r²SCAN gives a Ta-on-Ti substitution in Mg₂TiGeO₆ in R3, no. 146 (substituted fraction x = 1/4) (remark: doubtful: it includes the strain energy of another functional's geometry) a ΔE_sub of 1.92 eV.
SevenNet-l3i5 (machine-learned potential) predicts that P substituting for S in lautite (CuAsS) in Pnma (1 in 8) has a ΔE_sub of 0.45 eV.
SevenNet-l3i5 (machine-learned potential) gives Ge substituting for Sb in trigonal Cs3Sb2Br9 in P-3m1 (1 in 4) a ΔE_sub of 0.40 eV.
PET-MAD-S 1.6+D3(BJ) (machine-learned potential) predicts that Cl substituting for S in a sheet of WS2 (under -2% of biaxial strain in its plane, 1 in 24) has a ΔE_sub of 0.52 eV.
GGA-PBEsol gives Nb substituting for Re in CsGaRe2O6 in P4/mmm (1 in 6) (remark: doubtful) a ΔE_sub of -3.99 eV.
r²SCAN predicts that a Ti-on-Lu substitution in cubic lutetium dihydride (substituted fraction x = 1/8) has a ΔE_sub of 1.17 eV.
LDA predicts that a Bi-on-W substitution (next to 6 Se) in W₂Mo₂S₃Se₅ in P3m1, no. 156 (substituted fraction x = 1/6) (remark: doubtful: it includes the strain energy of another functional's geometry) has a ΔE_sub of 5.37 eV.
GGA-PBEsol gives Co substituting for Fe in CrFeB4 in P-6m2 (1 in 4) a ΔE_sub of 0.37 eV.
GGA-PBEsol gives Se substituting for As (next to 1 Al and 3 Ga) in Ga2AlAs3 in Cm (under -1% of biaxial strain in the (001) plane, 1 in 15) a ΔE_sub of 0.37 eV.
GGA-PBE predicts that Hg substituting for Sb in a sheet of Sb2Se3 (1 in 14) (remark: doubtful: it includes the strain energy of another functional's geometry) has a ΔE_sub of 0.62 eV.
LDA gives Hg substituting for Al (site 2 of 3) in GaAlP2 in P3m1 (1 in 9) (remark: doubtful: it includes the strain energy of another functional's geometry) a ΔE_sub of 2.32 eV.
PBE+D3(BJ) gives a Te-on-Se substitution (site 2 of 6) in TaNbSSe₃ in P3m1, no. 156 (substituted fraction x = 1/18) a ΔE_sub of 0.77 eV.
r²SCAN gives Ga substituting for Sn in SnGe in F-43m (1 in 16) (remark: doubtful: it includes the strain energy of another functional's geometry) a ΔE_sub of -0.03 eV.
SevenNet-l3i5 (machine-learned potential) gives a C-on-N substitution in Na₂NBr in P6̄m2, no. 187 (substituted fraction x = 1/8) a ΔE_sub of -1.01 eV.
PBE+D3(BJ) gives a Cr-on-Mo substitution in WMoS₂Se₂ in P6̄m2, no. 187 (substituted fraction x = 1/4) (remark: doubtful) a ΔE_sub of 0.91 eV.
GGA-PBE predicts that an Al-on-Ge substitution in Hf₃Ge₂ in P4/mbm, no. 127 (substituted fraction x = 1/12) (remark: doubtful: it includes the strain energy of another functional's geometry) has a ΔE_sub of 0.84 eV.